Cs2MgPuBr6 (#225) by r2SCAN+rVV10 => conduction-band density-of-states effective mass 0.17 m_0, NC (300 K) 1.7e+18 cm^-3, ΔE to next CB (same spin) 0.40 eV, absolute energy difference between the majority- and minority-spin conduction band edges 0.31 eV, hole mass 26 m_0, hole DOS effective mass 12 m_0
CuRuF6 (#2) by DFT-r2SCAN => conduction-band density-of-states effective mass 2.8 m_0, NC (300 K) 1.2e+20 cm^-3, ΔE to next CB (same spin) 0.37 eV, absolute energy difference between the majority- and minority-spin conduction band edges 1.75 eV, hole mass 3.3 m_0, hole DOS effective mass 4.6 m_0